DFT results

1. amorphous InGaZnO4, metal with a share of the trapped electrons at an O vacancy (charge 0): HSE06 ΔSCF on r2SCAN geometries (remark: not checked against measurements; a learned potential made the glass; some sites may ionize in a larger cell; some sites include a lasting rearrangement of the glass) ΔEB(Zn 2p) relative to the Zn average in the defect-free film (mean of the 17 sites coordinated to 3 O) -0.04 eV, ΔEB(Zn 2p) relative to the Zn average in the defect-free film (mean of the 3 sites coordinated to 4 O) -0.39 eV